First-principles data

Crystal	Space group	Case	Theory	Result	experimental value
In2GaAlN4	R3m	-	hybrid DFT (HSE06)	theoretical smallest direct gap 1.42 eV; theoretical band gap with SOC 1.41 eV	-
RaHfS3	Pnma	-	r2SCAN+rVV10	mass density 6.62 g/cm3; energy relative to competing phases 28 meV per atom; cohesive energy 5.63 eV atom⁻¹	-
Tl3In(PO4)4	P2/m	-	r2SCAN+rVV10	net magnetization 0.00 μB/atom	-
BaPt3Sb2	P-3m1	-	DFT (r2SCAN)	mass density 11.56 g/cm3; energy relative to competing phases 83 meV per atom; cohesive energy 4.70 eV atom⁻¹; electronic DOS g(EF) 0.47 per eV per atom	-
Ca3Mg3Al10Te20	R3	-	DFT (r2SCAN)	modulus of rigidity (G) 15 GPa; elastic modulus (E) 36 GPa	-
NdYB2N4	P1	-	DFT (r2SCAN)	formation enthalpy -1.59 eV atom⁻¹	-
Mo5TcGe6Si6	P2/c	-	DFT (r2SCAN)	mass density 7.72 g/cm3; energy relative to competing phases 60 meV per atom; cohesive energy 5.03 eV atom⁻¹; electronic DOS g(EF) 0.22 per eV per atom	-
CaCuMg14O16	Pmmm	(100) surface	r2SCAN+U+rVV10	surface energy per unit area 1.10 J/m^2	-
La2CeYTi2O10 (001) surface	Pm	-	DFT (PBEsol)	surface energy per unit area 0.41 J/m^2	-
pyrochlore Y2Ti2O7	Fd-3m	-	r2SCAN+U	mass density 4.97 g/cm3; energy relative to competing phases -20 meV per atom	density 5.03 g/cm³ (pyrochlore, directly measured density)
Na4CuCl5	P21/m	-	r2SCANh	formation enthalpy -1.80 eV atom⁻¹	-
Mo4Si7	P-4c2	-	DFT (r2SCAN)	theoretical band gap 0.00 eV	-